unsupported 8-cation-layer ZrO₂ (-101) slab cleaved from the monoclinic P21/c phase, each face losing 1 O per 35 Å² and gaining 2 Cl for every O lost / one-shot HSE06 on r2SCAN+rVV10 orbitals and geometries (remark: not checked against measurements) / surface energy (mean of both faces, relative to the crystal and free HCl and H2O at 0 K): 0.38 J/m2 / energy relative to the bulk monoclinic (P21/c) phase and free HCl and H2O at 0 K: 103.9 meV per cation / energy change from the bare film (per O replaced by 2 Cl, taking up HCl and giving off H2O, negative if favorable): -2.188 eV / change in ionisation energy from the bare film (from the bulk band edge, mean of both faces): 2.32 eV
a free-standing (001) film of 5 cation layers cut from antipolar orthorhombic (Pbca) HfO2, indexed on a 10.0 × 5.2 × 5.0 Å cell, bare / r2SCAN+rVV10 (remark: not checked against measurements) / surface energy (mean of both faces): 2.21 J/m2 / energy relative to the bulk monoclinic (P21/c) phase: 742.4 meV per cation / energy of the crystal that it was cut from relative to the bulk monoclinic (P21/c) phase: 24.0 meV per cation / magnitude of the difference between its faces' vacuum levels: 0.00 eV
free-standing (111) slab of polar orthorhombic (Pca21) Hf₀.₅Zr₀.₅O₂ with 5 cation layers, 2 H₂O adsorbed per side and 1 H⁺ moved to the negative side from the positive side for every 45 Å², alternately stacked Hf and Zr planes, polar direction parallel to c / r2SCAN on r2SCAN+rVV10 geometries (remark: not checked against measurements) / surface energy (mean of both faces, relative to the crystal and free H2O at 0 K): 0.34 J/m2 / energy relative to the bulk monoclinic (P21/c) phase and free H2O at 0 K: 150.2 meV per cation / energy of the crystal that it was cut from relative to the bulk monoclinic (P21/c) phase: 54.6 meV per cation / energy change from the bare film (per cell, taking up H2O, negative if favorable): -6.098 eV